{"formula": "orthorhombic BN2Zr4", "sg": "Cmcm, orthorhombic", "case": "F-for-N substitution (F_N), site fraction 1/12", "xc": "optB88-vdW", "remark": "doubtful: it includes the strain energy of another functional's geometry", "energy of substitution [eV]": 0.18}
{"formula": "tetragonal CaGeTa(101)", "sg": "P4/nmm, tetragonal", "case": "14.3 Å thick film", "xc": "optPBE-vdW", "DOS within ~0.2 eV of E_F [states/eV per atom]": 0.624}